Calculated properties

[PBE0] As1 B3 O6 in C2, No. 5: theoretical smallest direct gap = 7.238 eV
[r2SCAN+SOC] YRuGa in P-62m: energy of formation = -0.55 eV per atom
[SevenNet-0 (machine-learned potential)] Co2Fe in C2/c, +2.4% uniaxial strain along [010]: lowest optical phonon at the zone centre (negative if imaginary) = 106.7 cm⁻¹
[HSE03] B1 In4 Sb5 in Imm2, No. 44, ε_biax = +1% in the (001) plane: theoretical band gap = 0.00 eV
[DFT (PBEsol)] Ca1 Cd2 Cs2 S4 in C2/m, No. 12, -2.4% [100] uniaxial strain: volume = 27.6 Å³ per atom
[DFT (r2SCAN)] Au2 Ba2 Zn1 in Immm, No. 71: density of states within about 0.2 eV of the Fermi level = 0.458 states/eV per atom, Drude plasma energy (mean over directions) = 3.139 eV, resistivity times mean free path, ρλ (mean over directions) = 27.92 10⁻¹⁶ Ω m²
[DFT (PBEsol)] Au4 Pd1 Sn1 in C2/m, No. 12 (remark: without LO-TO splitting): top optical phonon = 151 cm⁻¹
[hybrid DFT (HSE06)] Ir2 Si1 Zn1 in P4/mmm, No. 123: lowest optical phonon at the zone centre (negative if imaginary) = 62.41 cm⁻¹